Calculations on a free-standing (100) film of 6 cation layers cut from body-centred tetragonal (P42/mnm) GaN (5.5 × 5.5 × 3.2 Å cell setting, 2×1 lateral supercell, uptake of 2 H2O per 35 Å² of each surface) with LDA on r2SCAN+rVV10 geometries (remark: not checked against measurements) yield an energy above the bulk hexagonal wurtzite phase (P63mc) plus free H2O at 0 K of 17.2 meV per cation and an energy of the crystal that it was cut from relative to the bulk wurtzite (P63mc) phase of 124.9 meV per cation.

Calculations on the 6-cation-layer free-standing (10-10) slab of hexagonal wurtzite ZnO (P63mc) ((2×1) cell, 2 H2O(ads)/34 Å² on each side) with one-shot HSE06 on r2SCAN+rVV10 orbitals and geometries (remark: not checked against measurements) yield an energy above the bulk hexagonal wurtzite phase (P63mc) plus free H2O at 0 K of -34.9 meV per cation.